Computed values

crystal & symmetry & system & theory & result \\
\hline
ZnCdSSe & Pmm2 & - & DFT-LDA & bulk modulus B$_0$ 68 GPa \\
ordered Cd$_{0.25}$Zn$_{0.75}$O & Amm2 & (001) plane strained biaxially by -0.5% & DFT (PBE) & cell length a 3.330 Å; unit cell dimension b 6.714 Å; lattice constant c 9.627 Å; density 5.749 g/cm^3; average nearest-neighbor distance 2.025 Å; minimum first-shell coordination distance d$_{min}$ of Zn 1.972 Å \\